First-principles data

MgPt2In (I4/mmm, #139), (100) face, 6.2 Å thick film
functional: DFT-PBEsol
surface energy γ: 1.4 J/m^2

cubic double perovskite Cs2KInCl6, (110) face, 15.4 Å thick film
functional: r²SCAN+SOC
remark: doubtful: it includes the strain energy of another functional's geometry
surface energy γ: 0.2 J/m^2

TaV5C6 (C2/m, #12), (010) face, 4.4 Å thick film
functional: MS1
remark: doubtful: it includes the strain energy of another functional's geometry
surface energy γ: 3.3 J/m^2

AgCuF3 (Pnma, #62), (001) face, 11.0 Å thick film
functional: DFT-PBEsol
surface energy γ: 0.3 J/m^2

Ca2Ag (Pnma), (110) surface, 7.1 Å film
functional: DFT-HSE06
remark: doubtful: it includes the strain energy of another functional's geometry
surface energy γ: 0.6 J/m^2

LaPdMnGe2 (I-4m2, #119), (100) face, 4.2 Å thick film
functional: DFT-r2SCAN
remark: doubtful: it includes the strain energy of another functional's geometry
surface energy γ: 1.4 J/m^2

HfPt2O6 (P-31m, #162), (11-20) face, 10.4 Å thick film
functional: HISS
remark: doubtful: it includes the strain energy of another functional's geometry
surface energy γ: 2.2 J/m^2

NaBC (P63/mmc, #194), (11-20) face, 4.2 Å thick film
functional: DFT-PBEsol
surface energy γ: 1.8 J/m^2

Pd8AgZn2 (Immm, #71), (001) face, 11.9 Å thick film
functional: HSEsol
remark: doubtful: it includes the strain energy of another functional's geometry
surface energy γ: 1.7 J/m^2

LaPdZn2Si (Imm2, #44), (100) face, 8.5 Å thick film
functional: PET-OMat-S (machine-learned potential)
surface energy γ: 0.9 J/m^2

TaAu5 (Amm2, #38), (010) face, 8.4 Å thick film
functional: PET-OMAD-S (machine-learned potential)
remark: doubtful: the cells may differ in a second way, such as a distortion that only some of them made, so their differences needn't come from the stated change
surface energy γ: 1.3 J/m^2

hafnium nitride (HfN) (P63/mmc, #194), (10-10) face, 10.8 Å thick film
functional: DFT-r2SCAN
surface energy γ: 2.2 J/m^2

iridium monosilicide (IrSi) (P21/c, #14), (010) face, 11.4 Å thick film
functional: SevenNet-l3i5 (machine-learned potential)
surface energy γ: 1.3 J/m^2

potassium borohydride (KBH4) (P42/nmc, #137), (001) face, 13.0 Å thick film
functional: MACE-MPA-0 (machine-learned potential)
surface energy γ: 0.2 J/m^2

VAu (P21/m, #11), (100) face, 10.9 Å thick film
functional: DFT-r2SCAN
surface energy γ: 1.5 J/m^2

FrLiHgSe2 (I-4m2), (100) surface, 6.6 Å film
functional: PET-MAD-S 1.6 (machine-learned potential)
surface energy γ: 0.4 J/m^2